Within HISS, O vacancy with added N near the amorphous Al2O3/amorphous InGa3Zn2O8 interface (in the amorphous InGa3Zn2O8, 1.1 Å away from interface 1) (remark: one site in one model; includes a wider rearrangement of the stack; an unsure charge correction; its depth differs with its charge; the same calculation in HSE06 missed its lab check) is found to have a +4/+2 trap level above the valence band edge of amorphous InGa3Zn2O8 of 2.28 eV.